Benchmark for FeSb (P63/mmc)

### Lattice constant c
| source | value | notes |
|---|---|---|
| DFT-PBEsol | 4.947 Å | calculated |
| DFT-PBE | 5.006 Å | calculated |
| experiment | 5.13 Å | NiAs type |
| experiment | 5.163 Å | NiAs type |
| experiment | 5.14 Å | NiAs type, 298 K |
| experiment | 5.1 Å | NiAs type |

### Formation energy
| source | value | notes |
|---|---|---|
| PET-OMat-S (machine-learned potential) | 0.031 eV/atom | calculated |
| DFT-PBE | 0.007 eV/atom | calculated |
| DFT-PBEsol | -0.036 eV/atom | calculated |
| experiment | -10 kJ/mol, or -0.052 eV/atom | formation enthalpy |
| experiment | -10 kJ/mol, or -0.0518 eV/atom | formation enthalpy, 298 K |

### Lattice constant a
| source | value | notes |
|---|---|---|
| DFT-PBE | 4.021 Å | calculated |
| DFT-PBEsol | 3.95 Å | calculated |
| experiment | 4.06 Å | hexagonal, X-ray diffraction |
| experiment | 4.1 Å | NiAs type, Fe-rich side of the phase field |
| experiment | 4.124 Å | B8_1 |

### Density
| source | value | notes |
|---|---|---|
| DFT-PBE | 8.32 g/cm³ | calculated |
| DFT-PBEsol | 8.825 g/cm³ | calculated |
| experiment | 8.05 g/cm³ | hexagonal, X-ray diffraction |